Q: What does a learned potential, on slabs that it relaxed and DFT didn't give for BaLaPt4 (space group F-43m) (face: (1 0 0))?
A: The average surface energy of the equilibrium crystal shape from slabs relaxed with a machine-learned potential rather than DFT is 1.44 J m⁻², the area fraction of the dominant facet family in the Wulff shape (MLIP-relaxed slabs, no DFT relaxation) is 33 %, the Wulff shape flatness (MLIP-relaxed slabs, no DFT relaxation) is 1, the elongation of the Wulff construction from slabs optimized with a machine learning interatomic potential but not with DFT is 1, the Wulff shape sphericity (MLIP-relaxed slabs, no DFT relaxation) is 0.98 and the A({100})/A_total in the Wulff construction (slabs relaxed by MLIP only, not DFT) is 20 %.

Task: estimate the a learned potential, on slabs that it relaxed and DFT didn't result for Li2Zr5O2 (space group R3m, no. 160).
Answer: average surface energy of the equilibrium crystal shape from slabs relaxed with a machine-learned potential rather than DFT 0.57 J m⁻², area fraction of the dominant facet family in the Wulff shape (MLIP-relaxed slabs, no DFT relaxation) 78 %, Wulff shape flatness (MLIP-relaxed slabs, no DFT relaxation) 6.24, elongation of the Wulff construction from slabs optimized with a machine learning interatomic potential but not with DFT 1 and Wulff shape sphericity (MLIP-relaxed slabs, no DFT relaxation) 0.56

Task: estimate the a learned potential, on slabs that it relaxed and DFT didn't result for CsSi13P3 (space group Pmmn).
Answer: average surface energy of the equilibrium crystal shape from slabs relaxed with a machine-learned potential rather than DFT 0.68 J m⁻², area fraction of the dominant facet family in the Wulff shape (MLIP-relaxed slabs, no DFT relaxation) 65 %, Wulff shape flatness (MLIP-relaxed slabs, no DFT relaxation) 3.4, elongation of the Wulff construction from slabs optimized with a machine learning interatomic potential but not with DFT 1.07 and Wulff shape sphericity (MLIP-relaxed slabs, no DFT relaxation) 0.70

Task: estimate the a learned potential, on slabs that it relaxed and DFT didn't result for TlBiGe2O6 (space group P-1).
Answer: average surface energy of the equilibrium crystal shape from slabs relaxed with a machine-learned potential rather than DFT 0.42 J m⁻², area fraction of the dominant facet family in the Wulff shape (MLIP-relaxed slabs, no DFT relaxation) 24 %, Wulff shape flatness (MLIP-relaxed slabs, no DFT relaxation) 1.49, elongation of the Wulff construction from slabs optimized with a machine learning interatomic potential but not with DFT 1.63 and Wulff shape sphericity (MLIP-relaxed slabs, no DFT relaxation) 0.83

Q: What does a learned potential, on slabs that it relaxed and DFT didn't give for SrLaCuSe3 (space group Pnma, no. 62)?
A: The average surface energy of the equilibrium crystal shape from slabs relaxed with a machine-learned potential rather than DFT is 0.66 J m⁻², the area fraction of the dominant facet family in the Wulff shape (MLIP-relaxed slabs, no DFT relaxation) is 40 %, the Wulff shape flatness (MLIP-relaxed slabs, no DFT relaxation) is 1.24, the elongation of the Wulff construction from slabs optimized with a machine learning interatomic potential but not with DFT is 1.04 and the Wulff shape sphericity (MLIP-relaxed slabs, no DFT relaxation) is 0.91.

Task: estimate the a learned potential, on slabs that it relaxed and DFT didn't result for Nd2MgNi2 (space group P4/mbm) (face: (0 0 1)).
Answer: average surface energy of the equilibrium crystal shape from slabs relaxed with a machine-learned potential rather than DFT 1.25 J m⁻², area fraction of the dominant facet family in the Wulff shape (MLIP-relaxed slabs, no DFT relaxation) 35 %, Wulff shape flatness (MLIP-relaxed slabs, no DFT relaxation) 1, elongation of the Wulff construction from slabs optimized with a machine learning interatomic potential but not with DFT 1.02, Wulff shape sphericity (MLIP-relaxed slabs, no DFT relaxation) 0.97 and A({001})/A_total in the Wulff construction (slabs relaxed by MLIP only, not DFT) 4 %

Q: What does a learned potential, on slabs that it relaxed and DFT didn't give for SrNiO3 (space group P-3c1)?
A: The average surface energy of the equilibrium crystal shape from slabs relaxed with a machine-learned potential rather than DFT is 1.09 J m⁻², the area fraction of the dominant facet family in the Wulff shape (MLIP-relaxed slabs, no DFT relaxation) is 67 %, the Wulff shape flatness (MLIP-relaxed slabs, no DFT relaxation) is 1, the elongation of the Wulff construction from slabs optimized with a machine learning interatomic potential but not with DFT is 2.28 and the Wulff shape sphericity (MLIP-relaxed slabs, no DFT relaxation) is 0.86.

Task: estimate the a learned potential, on slabs that it relaxed and DFT didn't result for NaAl2O2N (space group P63/mmc, no. 194) (face: (0 0 1)).
Answer: average surface energy of the equilibrium crystal shape from slabs relaxed with a machine-learned potential rather than DFT 1.57 J m⁻², area fraction of the dominant facet family in the Wulff shape (MLIP-relaxed slabs, no DFT relaxation) 41 %, Wulff shape flatness (MLIP-relaxed slabs, no DFT relaxation) 1, elongation of the Wulff construction from slabs optimized with a machine learning interatomic potential but not with DFT 1.09, Wulff shape sphericity (MLIP-relaxed slabs, no DFT relaxation) 0.91 and A({001})/A_total in the Wulff construction (slabs relaxed by MLIP only, not DFT) 25 %

Q: What does a learned potential, on slabs that it relaxed and DFT didn't give for Ba4InC6H4 (space group P-3m1, no. 164)?
A: The average surface energy of the equilibrium crystal shape from slabs relaxed with a machine-learned potential rather than DFT is 0.69 J m⁻², the area fraction of the dominant facet family in the Wulff shape (MLIP-relaxed slabs, no DFT relaxation) is 46 %, the Wulff shape flatness (MLIP-relaxed slabs, no DFT relaxation) is 2.11, the elongation of the Wulff construction from slabs optimized with a machine learning interatomic potential but not with DFT is 1 and the Wulff shape sphericity (MLIP-relaxed slabs, no DFT relaxation) is 0.85.

Q: What does a learned potential, on slabs that it relaxed and DFT didn't give for Ge3N4 (space group I-43d)?
A: The average surface energy of the equilibrium crystal shape from slabs relaxed with a machine-learned potential rather than DFT is 2.24 J m⁻², the area fraction of the dominant facet family in the Wulff shape (MLIP-relaxed slabs, no DFT relaxation) is 95 %, the Wulff shape flatness (MLIP-relaxed slabs, no DFT relaxation) is 1, the elongation of the Wulff construction from slabs optimized with a machine learning interatomic potential but not with DFT is 1 and the Wulff shape sphericity (MLIP-relaxed slabs, no DFT relaxation) is 0.92.

Task: estimate the a learned potential, on slabs that it relaxed and DFT didn't result for Li3Cu3P2Se8 (space group I-43m, no. 217).
Answer: average surface energy of the equilibrium crystal shape from slabs relaxed with a machine-learned potential rather than DFT 0.40 J m⁻², area fraction of the dominant facet family in the Wulff shape (MLIP-relaxed slabs, no DFT relaxation) 53 %, Wulff shape flatness (MLIP-relaxed slabs, no DFT relaxation) 1, elongation of the Wulff construction from slabs optimized with a machine learning interatomic potential but not with DFT 1 and Wulff shape sphericity (MLIP-relaxed slabs, no DFT relaxation) 0.95

Task: estimate the a learned potential, on slabs that it relaxed and DFT didn't result for La3BiN (space group Cmcm, no. 63).
Answer: average surface energy of the equilibrium crystal shape from slabs relaxed with a machine-learned potential rather than DFT 0.75 J m⁻², area fraction of the dominant facet family in the Wulff shape (MLIP-relaxed slabs, no DFT relaxation) 36 %, Wulff shape flatness (MLIP-relaxed slabs, no DFT relaxation) 1.39, elongation of the Wulff construction from slabs optimized with a machine learning interatomic potential but not with DFT 1.02 and Wulff shape sphericity (MLIP-relaxed slabs, no DFT relaxation) 0.90